Crystal  Case  Theory  Remark  Electric quadrupole interaction constant C_Q(⁶⁷Zn) [MHz]
non-crystalline InGaZnO4  Zn atom (bonded to 4 O at 1.94 to 2.05 Å), defect-free, quenched sample 1  LAK on r2SCAN geometries  such values missed their lab check; a learned potential made the glass  -17.6